Compound & Space group & Case & Functional & Remark & Result \\
\hline
amorphous In-Ga-Zn-O (In:Ga:Zn = 5:1:6) & - & O atom (bonded to 2 In and 2 Zn; 2.43 Å from the defect) at an O vacancy (charge +2; the missing O was bonded to 2 In and 2 Zn; nearest metals In at 2.2 Å, Zn at 2.2 Å, Zn at 2.2 Å, In at 2.3 Å and Zn at 3.6 Å) & DFT (r2SCAN) & such values missed their lab check; a learned potential made the glass; includes a lasting rearrangement of the glass; the sign means little, as η is near 1 & NQCC C_Q for ¹⁷O -2.40 MHz; EFG asymmetry parameter η 0.99 \\
the reaction MoH2* + H* → MoH* + H2* on Si-terminated tetragonal MoSi2(112) & - & - & rev-vdW-DF2 & this method missed its lab check; probably too high; only an estimate, as no saddle converged & activation barrier with respect to the separately adsorbed reactants 0.93 eV \\
gas-phase reaction Fe(C6H6)(dmbd) → Fe(C6H6) + dmbd & - & dmbd: 2,3-dimethylbutadiene & PBE0-D3(BJ) & - & shortest Fe-C bond length to the leaving ligand in the reactant 1.996 Å; longest iron-carbon distance to the departing ligand in the reactant 2.030 Å; summed Wiberg-Mayer bond order to the departing ligand 1.92; QTAIM charge of the leaving ligand in the reactant -0.51 e; vertical bond dissociation energy, electronic energy only 420 kJ mol⁻¹ \\
an isolated pair of neutral As and Tc atoms & - & lowest electronic state found, spin-unrestricted & scalar-relativistic r²SCAN & spin-contaminated, so the true ground state's may differ & excess of α over β electrons at an interatomic distance of 0.3 Å 0.00; excess of α over β electrons at an interatomic distance of 1.2 Å 0.00; excess of α over β electrons at an interatomic distance of 2.2 Å 4 \\
transfer of the CH3C(CH)C(CH2)CH3 ligand from adsorbed Ru(CH3C(CH)C(CH2)CH3) to the Ru(10-15) surface, giving Ru* and CH3C(CH)C(CH2)CH3* & - & - & rev-vdW-DF2 & this method missed its lab check; no saddle was found on the path & barrier along the proposed path, relative to the adsorbed reactant 0.65 eV \\
amorphous form of InGaZnO4 & - & O atom (neighbours Ga at 1.96 Å (which has 5 O), Zn at 1.96 Å (4 O), Ga at 2.02 Å (5 O), Zn at 2.09 Å (5 O)), defect-free, quenched sample 6, 1 eV broadening, energy scale calibrated to ZnO's measured peak & r²SCAN with a full core hole & such values missed their lab check; a learned potential made the glass & O K-edge absorption onset at a cross section of 0.25 Mb 532.38 eV; O K-edge absorption centroid position in the 528–548 eV window 538.74 eV; O K-edge NEXAFS peak position (1st of 2) 535.2 eV; O K-edge absorption peak energy (2nd of 2 peaks) 539.5 eV \\
gaseous PO2I⁺ & - & doublet, cation of: iododioxophosphorus & ωB97X-D3(BJ) & - & ω_harm (mode 1 of 6, numbered by increasing wavenumber) 104 1/cm; ω_harm (mode 2 of 6, numbered by increasing wavenumber) 230 1/cm; ω_harm (mode 3 of 6, numbered by increasing wavenumber) 333 1/cm; ω_harm (mode 4 of 6, numbered by increasing wavenumber) 443 1/cm; ω_harm (mode 5 of 6, numbered by increasing wavenumber) 1175 1/cm; ω_harm (mode 6 of 6, numbered by increasing wavenumber) 1560 1/cm \\
an isolated pair of neutral O and Ta atoms & - & lowest electronic state found, classical scattering by the repulsive part of the potential, by centre-of-mass energy & scalar-relativistic CCSD(T) & not checked against measurements & momentum-transfer cross section at 100 eV 2.70 Å²; momentum-transfer cross section at 300 eV 1.71 Å²; momentum-transfer cross section at 1000 eV 0.907 Å²; momentum-transfer cross section at 3000 eV 0.441 Å² \\
clean Si(001)-(2×1) surface & - & band of the bend of SiH bonded to two Cl and Ge (the lower in wavenumber of 2 such; one mode per cell) at the reacting site after the step SiH2Cl2(g) → SiHCl2* + H* (at the two atoms of one dimer (bare Ge and bare Ge)), 2.4 nm² cell & rev-vdW-DF2 & not checked against measurements; the product may have lower forms & absolute IR intensity A per cell (E-field perpendicular to the surface) 76 km/mol \\
GaN (wurtzite), Mg content 8.33% and Zr content 8.33% of cation sites & - & (0001) film at 0% biaxial strain, one quasi-random Ga40Mg4Zr4N48 cell & DFT (LDA) & the same calculation in r2SCAN+rVV10 missed its lab check & high-frequency dielectric constant perpendicular to the c axis 5.94; extraordinary component of the high-frequency dielectric tensor, E ∥ c 6.15 \\
gas-phase dissociative ionization e⁻ + RuCpCl(CO) → RuCl(CO)⁺ + Cp + 2 e⁻ & - & - & r²SCAN-D4//ωB97X-D3(BJ) & not checked against measurements & thermochemical threshold at 0 K 12.53 eV \\
α-cristobalite SiO2(101) with 4.9 single silanols per nm² & - & band of the Si-O stretch of OH bonded to Si (mixed with the motion of the slab's own bonds; bend of OH bonded to Si; the highest in wavenumber of 3 such; one mode per cell) at the reacting site after the step O-H* + Si(nPr)(OMe)3 → O-Si(nPr)(OMe)2* + MeOH, 1.6 nm² cell & rev-vdW-DF2 & not checked against measurements; the product may have lower forms & absolute IR intensity A per cell (E-field perpendicular to the surface) 5.4 km/mol \\
amorphous In-Ga-Zn oxide (In:Ga:Zn = 2:2:1) & - & Ga atom (bonded to 4 O; 2.62 Å from the defect) at interstitial H (charge -1; as H on metal; nearest metals In at 1.7 Å, Ga at 2.5 Å, Ga at 2.6 Å, Ga at 3.3 Å and Ga at 3.3 Å) & DFT (r2SCAN) & such values missed their lab check; a learned potential made the glass; the structure isn't a minimum in HSE06; usually not the lowest form at this charge & ⁷¹Ga quadrupole coupling C_Q (eQV_zz/h) 34.8 MHz; EFG asymmetry parameter η 0.08 \\
wurtzite AlN & - & zirconium atom occupying an aluminum lattice site neighboring an aluminum-site vacancy, in its lowest form at each charge & DD-r²SCAN & not checked against measurements & double acceptor level (1-/2-) above E_v 3.05 eV; pressure coefficient of the (-1/-2) transition level relative to the valence band maximum 4 meV/GPa; ∂(E_CBM − ε(-1/-2))/∂P 40 meV/GPa \\
Cl2 on the fluorinated (001) surface of monoclinic HfO2 carrying 7.6 bridging F atoms per nm² & - & coverage 0.95 per nm², intact & r²SCAN+rVV10 & one of several forms of this termination; the surface is metastable, as it has a lower form & adsorption-induced deformation energy of the surface 0.05 eV; E_def(adsorbate) 0.01 eV; ΔE_int of the deformed adsorbate and slab -0.69 eV; nonlocal vdW term of the adsorption energy -0.22 eV; ΔE_ZPE on adsorption 0.03 eV; highest harmonic wavenumber of the adsorbate 483 1/cm \\
boron–rubidium neutral-atom pair in isolation & - & lowest electronic state found, relative to the separate atoms & scalar-relativistic ωB97M-V & not checked against measurements & interatomic potential at 0.9 Å 70.14 eV; interatomic potential at 1 Å 45.51 eV; interatomic potential at 1.1 Å 29.67 eV; interatomic potential at 1.2 Å 19.60 eV; interatomic potential at 1.3 Å 13.21 eV; interatomic potential at 1.4 Å 9.113 eV \\
reaction Mo((CH3)3CN)2Cl2* + Si* → Mo((CH3)3CN)2Cl* + SiCl* on Mo(110) & - & - & RPBE//rev-vdW-DF2 & this method puts whole depositions too far uphill & reaction energy E_rxn, non-interacting separate adsorbates 0.38 eV \\
amorphous In-Ga-Zn oxide (In:Ga:Zn = 2:3:1) & - & O atom (bonded to 2 Ga and 1 Zn; 1.96 Å from the defect) at interstitial H (charge +1; as a hydroxyl; nearest metals Ga at 2.4 Å, Ga at 2.7 Å, In at 2.7 Å, Zn at 2.8 Å and Ga at 2.9 Å) & DFT (r2SCAN) & not checked against measurements; a learned potential made the glass; without the cell's charged background, about 0.2 eV higher per unit of positive charge; with the core hole its sign may differ & O 1s binding energy shift without final-state effects, relative to the O average in the defect-free film -0.06 eV; initial-state oxygen 1s core-electron binding energy minus that of the same atom without the defect 0.29 eV \\
Cl-covered Ge(001)-2×1 & - & reaction SiH4(g) + Cl* → SiH3* + HCl(g) (exchange with a surface group; the two bonds swap partners) at a surface Ge atom, 2.56 nm² cell & r²SCAN+rVV10 & - & Si-Ge bond length of the newly formed bond in the product 2.39 Å \\
CH3CCH2 on Al-terminated gamma-TiAl(110) & - & - & optB88-vdW//rev-vdW-DF2 & the same calculation in rev-vdW-DF2 missed its lab check & ΔE_form (ref. CH4(g) and H2(g)) 2.54 eV \\
TiN (100), bare & - & reaction [C5H4N]* + Mo(NtBu)2(NMe2)2 → NMe2* + [C5H4N]Mo(NtBu)2(NMe2)* (Mo(NtBu)2(NMe2)2 = bis(tert-butylimido)bis(dimethylamido)molybdenum) at a full inhibitor layer of pyridine (bound by pyridine → C5H4N* + ½ H2; 4.5 per nm²), 1.78 nm² cell, gas at 10 Pa & transition-state theory on r²SCAN+rVV10 & not checked against measurements; from a constrained structure, not a true saddle; with estimated vibrations & log10 of the attempt frequency for reaction from the adsorbed state in s⁻¹ at 250 °C 8.6; log10 of the forward rate constant from the adsorbed state (s⁻¹) at 250 °C -40.6 \\
SiF2* → SiF* + F* on the Si-terminated Mo3Si(110) surface & - & - & RPBE//rev-vdW-DF2 & - & activation energy (E_a) relative to the adsorbed reactant state 0.65 eV; transition-state energy relative to the gas-phase reactant -0.90 eV \\
β-Si3N4 & P63/m & interstitial H next to interstitial H, charge -1, spin 1/2, about Cs symmetry, nucleus: Si with 4 N at 1.74 to 1.85 Å, with the most spin, mean of 2 alike & PBEsol on HSE06 geometries & this charge is never the stable one & N↑ − N↓ in the atom's Voronoi cell 0.219 electrons \\
polar orthorhombic (Pca21) ZrO2 with Ge on 6.25% of the cation sites & - & clamped to the polar phase's (001) plane at +1% biaxial strain, in its own lowest orientation, one quasi-random Zr30Ge2O64 cell & DFT (LDA) & not checked against measurements & relative energy with respect to the ferroelectric Pca2_1 film -3.8 meV per formula unit \\